Simulation summary

Within rev-vdW-DF2, I(ads) on Ru(0001) with 1.9 C5H4Et(ads) per nm² already present (in-plane cell area 1.59 nm²) is found to have a shortest interfacial I–Ru bond, adsorbate I to surface Ru of 2.77 Å.